DFT results

NaScAg2Cl6 (#146), at 6 GPa | DD-RSH-CAM | calculated smallest direct gap: 6.136 eV
CO2 (#60) | r2SCAN+D4 | calculated smallest direct gap: 7.239 eV
O1-NiO2 (P-3m1), +1.6% uniaxial strain along [1-100], other dimensions held | PBEsol0 | calculated smallest direct gap: 3.541 eV
Al2B4As3PSb2 (Cm), -1.5% uniaxial strain along [010] | TPSS | calculated smallest direct gap: 0.534 eV
C5N4 (#161), at 2 GPa | DD-r2SCANH | calculated smallest direct gap: 9.239 eV
LiBa2CuSb2 (P-6m2) | optB88-vdW | calculated smallest direct gap: 0.624 eV
CdHgS2 (Pna21), +1.5% biaxial strain in the (001) plane | DD-r2SCANH+SOC | calculated smallest direct gap: 1.505 eV
SbInO3 (#62), +3.6% shear, axes [010] and [001] | GW (G0W0@r2SCAN) | calculated smallest direct gap: 3.050 eV
AgAuCl4 (#12), +4.5% uniaxial deformation along [001], cell otherwise fixed | evGW0@r2SCAN | calculated smallest direct gap: 3.685 eV
C8H4N2 (#14) | evGW@r2SCAN | calculated smallest direct gap: 6.549 eV
C10H6S2 (P-1), at 0.5 GPa | HSE06+D3 | calculated smallest direct gap: 3.306 eV
Sb3N5 (#15) | HSE06 hybrid DFT | calculated smallest direct gap: 1.145 eV
Ga2Se2Te (#109), (001) plane strained biaxially by -1.5% | HSE06 hybrid DFT | calculated smallest direct gap: 2.623 eV | hole mass (harmonic mean over directions): 0.456 m_e | energy relative to the unstrained cell: 2.667 meV/atom | mean in-plane stress, positive in tension: -1.004 GPa
Mg6SeS2Te3 (#157), under biaxial strain of +1% in the (0001) plane, other dimensions fixed | DFT (PBEsol) | calculated smallest direct gap: 1.530 eV
Cu8SF6 (#148) | SCAN (remark: doubtful: the gap is so narrow that the bands may be crossed or inverted) | calculated smallest direct gap: 0.381 eV
Rb4CuAu3O8 (#8) | HSE06 hybrid DFT (remark: doubtful: two programs disagree under PBEsol) | calculated smallest direct gap: 2.459 eV
C12H16CdN2O8 (#12), at 6 GPa | DFT-LDA | calculated smallest direct gap: 2.844 eV
Cs3NbO4 (#44), (001) plane strained biaxially by +1.5% | HSE06 hybrid DFT | calculated smallest direct gap: 4.745 eV | energy relative to the unstrained cell: 1.193 meV/atom | mean in-plane stress, positive in tension: 0.575 GPa
RbKLiSb (P-6m2) | TASK | calculated smallest direct gap: 2.259 eV
C4H10NO5Re (#29) | HSEsol+SOC | calculated smallest direct gap: 5.297 eV
beta-BeO, -3% uniaxial deformation along [100], cell otherwise fixed | GLLB-SC | calculated smallest direct gap: 11.27 eV; vs lab value: unstrained BeO (P63mc): band gap = 10.5 eV
double perovskite MgLa2GeO6, (0001) plane strained biaxially by -2% | DFT (PBEsol) | calculated smallest direct gap: 4.544 eV
H2Ca2O3 (#164), -0.8% axial strain in the [11-20] direction | ωB97X | calculated smallest direct gap: 10.44 eV | median energy of the optical transitions: 17.00 eV
C10H10Au2Cl2N2O2 (#2) | SCAN+rVV10 | calculated smallest direct gap: 2.401 eV